First-principles data

| Crystal | System | Theory | Remark | Result |
|---|---|---|---|---|
| surface reaction Ta(NH3)Br3(a) → Ta(NH3)Br2(a) + Br(a) on the N termination of ε-TaN(10-11) | - | harmonic transition-state theory on rev-vdW-DF2 | this method missed its lab check on barriers | 200 °C forward rate constant, log10(k/s⁻¹) 11.3; 300 °C forward rate constant, log10(k/s⁻¹) 11.6; 400 °C forward rate constant, log10(k/s⁻¹) 11.8; log10 of the site-normalized backward rate constant in s⁻¹ at unit coverages, 300 °C 6.7 |
| reaction Mo(N(CH3)2)3* → Mo(N(CH3)2)2* + N(CH3)2* on Mo(321) | - | harmonic transition-state theory on rev-vdW-DF2 | this method missed its lab check on barriers | 200 °C forward rate constant, log10(k/s⁻¹) 12.6; 300 °C forward rate constant, log10(k/s⁻¹) 12.7; 400 °C forward rate constant, log10(k/s⁻¹) 12.7; log10 of the site-normalized backward rate constant in s⁻¹ at unit coverages, 300 °C 0.2 |
| cyclo[CH(CH2CH3)CH2CH2CH2CH2CH2]* → cyclo[C(CH2CH3)CH2CH2CH2CH2CH2]* + H* on Ru(10-15) | - | harmonic transition-state theory on RPBE//rev-vdW-DF2 | the reactant is unbound in this method, so this means little | 200 °C forward rate constant, log10(k/s⁻¹) 3.8; 300 °C forward rate constant, log10(k/s⁻¹) 5.3; 400 °C forward rate constant, log10(k/s⁻¹) 6.4 |
| reaction Ti(NH3)CpCl2* → Ti(NH2)CpCl2* + H* on N/Ti-terminated TiN(100) | - | harmonic transition-state theory on r2SCAN+rVV10//rev-vdW-DF2 | the same calculation in rev-vdW-DF2 missed its lab check on barriers | 200 °C forward rate constant, log10(k/s⁻¹) 4.3; 300 °C forward rate constant, log10(k/s⁻¹) 5.6; 400 °C forward rate constant, log10(k/s⁻¹) 6.5; log10 of the site-normalized backward rate constant in s⁻¹ at unit coverages, 300 °C -1.6 |
| reaction Al(CH3CH(CH2)CH3)(iPr-amd)* → Al(iPr-amd)* + CH3CH(CH2)CH3* on Al/Ni-terminated NiAl(110) | iPr-amd: N,N'-diisopropylacetamidinate | harmonic transition-state theory on r2SCAN+rVV10//rev-vdW-DF2 | the same calculation in rev-vdW-DF2 missed its lab check on barriers | 200 °C forward rate constant, log10(k/s⁻¹) 7.2; 300 °C forward rate constant, log10(k/s⁻¹) 8.4; 400 °C forward rate constant, log10(k/s⁻¹) 9.2; log10 of the site-normalized backward rate constant in s⁻¹ at unit coverages, 300 °C 9.0 |
| reaction Al(CH3CH(CH2)CH3)3Br* → Al(CH3CH(CH2)CH3)2Br* + CH3CH(CH2)CH3* on Al-terminated γ-TiAl(110) | - | harmonic transition-state theory on RPBE//rev-vdW-DF2 | no saddle was found on the path | 200 °C forward rate constant, log10(k/s⁻¹) 8.3; 300 °C forward rate constant, log10(k/s⁻¹) 9.4; 400 °C forward rate constant, log10(k/s⁻¹) 10.1; log10 of the site-normalized backward rate constant in s⁻¹ at unit coverages, 300 °C 7.9 |
| reaction star-C4* → CCC* + C* on Ni/Si-terminated NiSi(111) | star-C4: three bare carbon atoms around a fourth | harmonic transition-state theory on r2SCAN+rVV10//rev-vdW-DF2 | the same calculation in rev-vdW-DF2 missed its lab check on barriers; the surface itself rearranges | 200 °C forward rate constant, log10(k/s⁻¹) -0.3; 300 °C forward rate constant, log10(k/s⁻¹) 2.2; 400 °C forward rate constant, log10(k/s⁻¹) 3.9; log10 of the site-normalized backward rate constant in s⁻¹ at unit coverages, 300 °C -7.9 |
| the reaction CH2CCH* → CHCCH* + H* on Cu(111) | - | harmonic transition-state theory on RPBE//rev-vdW-DF2 | - | 200 °C forward rate constant, log10(k/s⁻¹) -1.0; 300 °C forward rate constant, log10(k/s⁻¹) 1.4; 400 °C forward rate constant, log10(k/s⁻¹) 3.1; log10 of the site-normalized backward rate constant in s⁻¹ at unit coverages, 300 °C 6.8 |
| reaction Rh(MeCp)(chd)* → Rh(chd)* + (MeCp)* on Rh(211) | chd: 1,3-cyclohexadiene | harmonic transition-state theory on RPBE//rev-vdW-DF2 | no saddle, as the path falls straight to the products | 200 °C forward rate constant, log10(k/s⁻¹) 13.0; 300 °C forward rate constant, log10(k/s⁻¹) 13.1; 400 °C forward rate constant, log10(k/s⁻¹) 13.1; log10 of the site-normalized backward rate constant in s⁻¹ at unit coverages, 300 °C -7.6; log10 of the reactive sticking probability at 300 °C -4.9 |
| the reaction Co(CO)(NO)* → Co(CO)* + NO* on Co/Si-terminated CoSi(100) | - | harmonic transition-state theory on rev-vdW-DF2 | this method missed its lab check on barriers; an earlier saddle may be higher | 200 °C forward rate constant, log10(k/s⁻¹) 4.9; 300 °C forward rate constant, log10(k/s⁻¹) 6.3; 400 °C forward rate constant, log10(k/s⁻¹) 7.3; log10 of the site-normalized backward rate constant in s⁻¹ at unit coverages, 300 °C 10.5 |
| reaction Ir(EtCp)(chd)* → Ir(chd)* + (EtCp)* on Ir(111) precovered with 1.2 (EtCp) per nm² | 1.61 nm² cell, chd: 1,3-cyclohexadiene | harmonic transition-state theory on rev-vdW-DF2 | this method missed its lab check on clean surfaces' barriers; DFT didn't follow the whole path; the saddle is mainly another motion than the bond's breaking; may be too fast, as any rise to the separated fragments isn't counted | 200 °C forward rate constant, log10(k/s⁻¹) 5.3; 300 °C forward rate constant, log10(k/s⁻¹) 6.4; 400 °C forward rate constant, log10(k/s⁻¹) 7.2 |
| decomposition of surface-bound C2H2 to 2 surface-bound CH fragments on the Pt(111) facet | - | harmonic transition-state theory on rev-vdW-DF2 | this method missed its lab check on barriers; no saddle, as the path falls straight to the products | 200 °C forward rate constant, log10(k/s⁻¹) 3.4; 300 °C forward rate constant, log10(k/s⁻¹) 5.0; 400 °C forward rate constant, log10(k/s⁻¹) 6.2; log10 of the site-normalized backward rate constant in s⁻¹ at unit coverages, 300 °C -0.9; log10 of the reactive sticking probability at 300 °C 0.0 |
| the reaction (CH3)2NNH2* → CH3N(CH2)NH2* + H* on Mo/N-terminated β-Mo2N(001) | - | harmonic transition-state theory on RPBE//rev-vdW-DF2 | - | 200 °C forward rate constant, log10(k/s⁻¹) 5.4; 300 °C forward rate constant, log10(k/s⁻¹) 6.6; 400 °C forward rate constant, log10(k/s⁻¹) 7.5; log10 of the site-normalized backward rate constant in s⁻¹ at unit coverages, 300 °C 2.8; log10 of the reactive sticking probability at 300 °C -7.5 |
| the reaction MoCl5* + Si* → MoCl4* + SiCl* on Si-terminated Mo5Si3(110) | - | harmonic transition-state theory on r2SCAN+rVV10//rev-vdW-DF2 | the same calculation in rev-vdW-DF2 missed its lab check on barriers; further bonds break past the saddle | log10 of the forward rate constant in site⁻¹ s⁻¹ at 200 °C and unit coverages 0.7; log10 of the forward rate constant in site⁻¹ s⁻¹ at 300 °C and unit coverages 2.9; log10 of the forward rate constant in site⁻¹ s⁻¹ at 400 °C and unit coverages 4.4 |
| elementary step CH2CHCH2* → CH2CHCH* + H* on the Ni-terminated (100) surface of δ-Ni2Si (axes b < a < c) | - | harmonic transition-state theory on rev-vdW-DF2 | this method missed its lab check on barriers | 200 °C forward rate constant, log10(k/s⁻¹) 4.4; 300 °C forward rate constant, log10(k/s⁻¹) 5.9; 400 °C forward rate constant, log10(k/s⁻¹) 7.0; log10 of the site-normalized backward rate constant in s⁻¹ at unit coverages, 300 °C 11.0 |
| CH3NH2* → CH3* + NH2* step on Si-terminated RhSi(011), MnP prototype, with b < a < c | - | harmonic transition-state theory on RPBE//rev-vdW-DF2 | - | 200 °C forward rate constant, log10(k/s⁻¹) -5.7; 300 °C forward rate constant, log10(k/s⁻¹) -2.4; 400 °C forward rate constant, log10(k/s⁻¹) 0.0; log10 of the site-normalized backward rate constant in s⁻¹ at unit coverages, 300 °C -11.4; log10 of the reactive sticking probability at 300 °C -12.6 |
| reaction AlI* + H* → Al* + HI* on Al/Rh-terminated RhAl(110) | - | harmonic transition-state theory on RPBE//rev-vdW-DF2 | probably too high; only an estimate, as no saddle converged | log10 of the forward rate constant in site⁻¹ s⁻¹ at 200 °C and unit coverages -9.7; log10 of the forward rate constant in site⁻¹ s⁻¹ at 300 °C and unit coverages -5.5; log10 of the forward rate constant in site⁻¹ s⁻¹ at 400 °C and unit coverages -2.5; log10 of the site-normalized backward rate constant in s⁻¹ at unit coverages, 300 °C 12.9 |
| dissociation of adsorbed HF into adsorbed F and H on Al-terminated Al3Ta(110) | - | harmonic transition-state theory on rev-vdW-DF2 | this method missed its lab check on barriers | 200 °C forward rate constant, log10(k/s⁻¹) 11.6; 300 °C forward rate constant, log10(k/s⁻¹) 11.6; 400 °C forward rate constant, log10(k/s⁻¹) 11.6; log10 of the site-normalized backward rate constant in s⁻¹ at unit coverages, 300 °C 1.0; log10 of the reactive sticking probability at 300 °C -0.2 |
| the reaction CHCC* → CH* + C2* on Si-terminated NbSi2(10-12) | - | harmonic transition-state theory on r2SCAN+rVV10//rev-vdW-DF2 | the same calculation in rev-vdW-DF2 missed its lab check on barriers; the surface itself rearranges | 200 °C forward rate constant, log10(k/s⁻¹) -2.0; 300 °C forward rate constant, log10(k/s⁻¹) 0.6; 400 °C forward rate constant, log10(k/s⁻¹) 2.4 |
| I2* → 2 I* on the Si-terminated (10-12) surface of TaSi2 | - | harmonic transition-state theory on rev-vdW-DF2 | this method missed its lab check on barriers; the saddle is mainly another motion than the bond's breaking | 200 °C forward rate constant, log10(k/s⁻¹) 11.7; 300 °C forward rate constant, log10(k/s⁻¹) 11.7; 400 °C forward rate constant, log10(k/s⁻¹) 11.8; log10 of the reactive sticking probability at 300 °C 0.0 |
| conversion of cyclo[CH(SiH)CHCHCHCH](ads) to Cp(ads) and SiH(ads) on TiSi(210) terminated by silicon (cell setting b < c < a) | - | harmonic transition-state theory on optB88-vdW//rev-vdW-DF2 | the same calculation in rev-vdW-DF2 missed its lab check on barriers | 200 °C forward rate constant, log10(k/s⁻¹) 7.2; 300 °C forward rate constant, log10(k/s⁻¹) 8.3; 400 °C forward rate constant, log10(k/s⁻¹) 9.1; log10 of the site-normalized backward rate constant in s⁻¹ at unit coverages, 300 °C 5.5 |
| loss of one I atom from adsorbed SiI3CH3 to the surface, forming SiI2CH3* and I*, on Si-terminated Mo3Si(110) | - | harmonic transition-state theory on RPBE//rev-vdW-DF2 | - | 200 °C forward rate constant, log10(k/s⁻¹) 12.1; 300 °C forward rate constant, log10(k/s⁻¹) 12.2; 400 °C forward rate constant, log10(k/s⁻¹) 12.2; log10 of the site-normalized backward rate constant in s⁻¹ at unit coverages, 300 °C 5.6; log10 of the reactive sticking probability at 300 °C -1.3 |
| surface reaction TiBr(ads) → Ti(ads) + Br(ads) on Si-terminated C49-phase TiSi2(021) (a < c < b setting) | - | harmonic transition-state theory on r2SCAN+rVV10//rev-vdW-DF2 | the same calculation in rev-vdW-DF2 missed its lab check on barriers; the surface itself rearranges | 200 °C forward rate constant, log10(k/s⁻¹) -0.1; 300 °C forward rate constant, log10(k/s⁻¹) 2.0; 400 °C forward rate constant, log10(k/s⁻¹) 3.5; log10 of the site-normalized backward rate constant in s⁻¹ at unit coverages, 300 °C 7.8 |
| reaction ScCl* → Sc* + Cl* on Al/Sc-terminated Al3Sc(111) precovered with 12.1 N per nm² | 1.16 nm² cell | harmonic transition-state theory on rev-vdW-DF2 | this method missed its lab check on clean surfaces' barriers; the surface itself rearranges; the layer has a lower arrangement that the search missed; the barrier may be too high, as the path starts above the reactants' lowest state; the layer rearranges into a higher form than its reference, and a lower one may exist; may include a further rebuilding of the surface | 200 °C forward rate constant, log10(k/s⁻¹) -1.3; 300 °C forward rate constant, log10(k/s⁻¹) 1.1; 400 °C forward rate constant, log10(k/s⁻¹) 2.8 |
| loss of a C atom from CCCCC* to the Al/Ir-terminated IrAl(110) surface, leaving CCCC* + C* | - | harmonic transition-state theory on RPBE//rev-vdW-DF2 | - | 200 °C forward rate constant, log10(k/s⁻¹) -9.9; 300 °C forward rate constant, log10(k/s⁻¹) -5.9; 400 °C forward rate constant, log10(k/s⁻¹) -3.2; log10 of the site-normalized backward rate constant in s⁻¹ at unit coverages, 300 °C 0.2 |
| the reaction CoCl* + H* → Co* + HCl* on Al/Co-terminated CoAl(110) | - | harmonic transition-state theory on optB88-vdW//rev-vdW-DF2 | the same calculation in rev-vdW-DF2 missed its lab check on barriers; the program warned about an electronic state; no saddle was found on the path | log10 of the forward rate constant in site⁻¹ s⁻¹ at 200 °C and unit coverages -7.1; log10 of the forward rate constant in site⁻¹ s⁻¹ at 300 °C and unit coverages -3.3; log10 of the forward rate constant in site⁻¹ s⁻¹ at 400 °C and unit coverages -0.6 |
| dissociation of adsorbed CHNH into HCN* and H* on Al-terminated θ-CuAl2(001) | - | harmonic transition-state theory on r2SCAN+rVV10//rev-vdW-DF2 | the same calculation in rev-vdW-DF2 missed its lab check on barriers | 200 °C forward rate constant, log10(k/s⁻¹) -4.8; 300 °C forward rate constant, log10(k/s⁻¹) -1.7; 400 °C forward rate constant, log10(k/s⁻¹) 0.6 |
| reaction SiH2Cl2* → SiH2Cl* + Cl* on Si-terminated ZrSi2(021) (axes c < a < b) | - | harmonic transition-state theory on optB88-vdW//rev-vdW-DF2 | the same calculation in rev-vdW-DF2 missed its lab check on barriers; DFT didn't follow the whole path | 200 °C forward rate constant, log10(k/s⁻¹) 9.9; 300 °C forward rate constant, log10(k/s⁻¹) 10.3; 400 °C forward rate constant, log10(k/s⁻¹) 10.6; log10 of the site-normalized backward rate constant in s⁻¹ at unit coverages, 300 °C -2.0; log10 of the reactive sticking probability at 300 °C -1.8 |
| elementary step RuCl(CO)* → RuCl* + CO* over the Al termination of RuAl(100) in the presence of preadsorbed iodine (5.6 atoms/nm²) | 1.07 nm² cell | harmonic transition-state theory on RPBE//rev-vdW-DF2 | the barrier may be too high, as the path starts above the reactants' lowest state; the saddle has no imaginary mode on a rigid slab; the surface itself rearranges | 200 °C forward rate constant, log10(k/s⁻¹) -5.3; 300 °C forward rate constant, log10(k/s⁻¹) -2.1; 400 °C forward rate constant, log10(k/s⁻¹) 0.2 |
| RuH2(PF3)2* ⟶ RuH2(PF3)* + PF3* dissociation on the mixed Ru/Si-terminated (110) facet of RuSi (CsCl type) | - | harmonic transition-state theory on optB88-vdW//rev-vdW-DF2 | the same calculation in rev-vdW-DF2 missed its lab check on barriers; the barrier may be too low, as DFT didn't follow the whole path | 200 °C forward rate constant, log10(k/s⁻¹) 1.3; 300 °C forward rate constant, log10(k/s⁻¹) 3.2; 400 °C forward rate constant, log10(k/s⁻¹) 4.5; log10 of the site-normalized backward rate constant in s⁻¹ at unit coverages, 300 °C 3.6 |
| the reaction SiClCH2CHCH2* → CH2CHCH2* + SiCl* on Si-terminated CoSi2(111) | - | harmonic transition-state theory on r2SCAN+rVV10//rev-vdW-DF2 | the same calculation in rev-vdW-DF2 missed its lab check on barriers | 200 °C forward rate constant, log10(k/s⁻¹) 0.8; 300 °C forward rate constant, log10(k/s⁻¹) 3.2; 400 °C forward rate constant, log10(k/s⁻¹) 4.9; log10 of the site-normalized backward rate constant in s⁻¹ at unit coverages, 300 °C 1.3 |
| dissociation step *cyclo[C(CH2CH3)(SiCl3)CHCHCHCH] → *C5H4Et + *SiCl3 on IrSi(011) (Si-terminated, axes b < a < c) | - | harmonic transition-state theory on rev-vdW-DF2 | this method missed its lab check on barriers; only an estimate, as no saddle converged | 200 °C forward rate constant, log10(k/s⁻¹) -5.8; 300 °C forward rate constant, log10(k/s⁻¹) -2.2; 400 °C forward rate constant, log10(k/s⁻¹) 0.4; log10 of the site-normalized backward rate constant in s⁻¹ at unit coverages, 300 °C -11.7; log10 of the reactive sticking probability at 300 °C -6.1 |